La-doped, O-deficient Pca2_1 HfO2 with La on 6.25% of cation sites and O vacancies on 1.56% (charge-compensating) plus 1.56% (uncompensated) of the O sites, unstressed, disorder represented by a single Hf30La2O62 quasirandom cell / r²SCAN+rVV10 / average volume per cation 33.64 Å³ / mean polar shift of the anions from ideal fluorite positions 0.277 Å
layered hexagonal (held flat) AlN with Ca on 8.33% of the cation sites and Hf on 8.33% of the cation sites, stress-free, one quasi-random Al40Ca4Hf4N48 cell / r²SCAN+rVV10 / average volume per cation 21.21 Å³ / lattice constant ratio (c/a) 1.269
t-HfO2:Sr (P42/nmc) with 6.25% Sr on the cation sublattice and 3.12% charge-compensating V_O on the O sublattice, polar-phase (111) in-plane lattice, ε_∥ = 0%, this phase in its lowest-energy epitaxial orientation, single quasirandom Hf30Sr2O62 supercell / r²SCAN+rVV10 (remark: the tetragonal cell is distorted, and is tetragonal only on average) / average volume per cation 33.64 Å³ / mean in-plane stress (tensile positive) 1.4 GPa
wurtzite ZnO, (0001) film at +3% biaxial strain, uniform polarization reversal through the layered hexagonal structure / r²SCAN+rVV10 / transition-state cell volume normalised by the number of cation sites 22.05 Å³ / c/a ratio at the saddle point 1.389 / calculated energy gap (at the transition state) 1.47 eV
HfO2 in the antipolar Pbca structure, dual-substituted on the cation sublattice with 3.12% Lu and 3.12% Nb, unstressed, disorder represented by a single Hf30LuNbO64 quasirandom cell / r²SCAN+rVV10 / average volume per cation 32.91 Å³
polar Pca2₁ orthorhombic HfO2, -3% biaxial strain relative to the polar phase's (111) plane, lowest-energy orientation for this phase / r²SCAN+rVV10 / average volume per cation 31.95 Å³ / mean in-plane stress (tensile positive) -14.3 GPa
wz-Zn0.67Mg0.33O alloyed with S at an anion fraction of 2.08%, unstressed, disorder represented by a single Zn32Mg16O47S quasirandom cell / r²SCAN+rVV10 / average volume per cation 23.67 Å³ / lattice constant ratio (c/a) 1.592 / mean wurtzite internal parameter u 0.3832
t-Hf0.5Zr0.5O2:Sr (P42/nmc) with 3.12% Sr on the cation sublattice and 1.56% charge-compensating V_O on the O sublattice, polar-phase (001) in-plane lattice, ε_∥ = +1%, this phase in its lowest-energy epitaxial orientation, single quasirandom Zr16Hf15SrO63 supercell / r²SCAN+rVV10 (remark: the tetragonal cell is distorted, and is tetragonal only on average) / average volume per cation 34.40 Å³ / mean in-plane stress (tensile positive) 2.1 GPa